Calculated properties

Crystal & Space group & Method & Remark & Formation energy referenced to the Pnma phases of BiInO3 and LaInO3 [meV per atom] \\
\hline
monoclinic Bi3In4LaO12 & Pm, no. 6 & LAK & doubtful: it includes the strain energy of another functional's geometry & 1.932 \\
LaBiIn2O6 & Pmn21 & HSE06 & - & 5.471 \\